Computed values

Within r2SCAN with HSE06 band edges, N_O in AlVO4 (C2/m, No. 12) (Wyckoff site 4i, x = 0.14, y = 0, z = 0.01) (remark: further charges may be stable) is found to have an emission linewidth at room temperature for electron capture by the 0 charge state of 0.71 eV.
C_O in ferroelectric LiNbO3 (R3c, No. 161) was studied in r2SCAN with HSE06 band edges (remark: further charges may be stable), where its PL band width W(300 K) for hole capture by the -2 state equals 0.66 eV.
Within r2SCAN with HSE06 band edges, N_O in CaGeSiO5 (C2/c, No. 15) (crystallographic site 8f, atomic coordinates (0.19, 0.43, 0.91)) is found to have an emission linewidth at room temperature for electron capture by the 0 charge state of 0.81 eV.
Within r2SCAN with HSE06 band edges, Pr_Na in Na5Hf2F13 (C2/m, No. 12) (2a site at (0, 0, 0)) is found to have a PL band width W(300 K) for hole capture by the +1 state of 0.81 eV.
Within r2SCAN+rVV10 with HSE06 band edges, O_Sb in BaMg2Sb2 (P-3m1, No. 164) is found to have a PL band width W(300 K) for hole capture by the 0 state of 0.31 eV.
Within r2SCAN+rVV10 with HSE06 band edges, V_N in C4H7ClN2Na2O4S (Imma, No. 74) is found to have an emission linewidth at room temperature for electron capture by the +1 charge state of 0.77 eV.
C_O in α-NbO2 (I41/a, No. 88) (crystallographic site 16f, atomic coordinates (0.01, 0.37, 0.99)) was studied in r2SCAN with HSE06 band edges (remark: further charges may be stable; The perfect crystal gains by a distortion that a defect or a carrier set off in another calculation, so it is probably unstable at 0 K, and these numbers are for the undistorted form), where its PL band width W(300 K) for hole capture by the -1 state equals 0.40 eV.
Within r2SCAN with HSE06 band edges, H_i in quartz-type BAsO4 is found to have a PL band width W(300 K) for hole capture by the -1 state of 0.80 eV.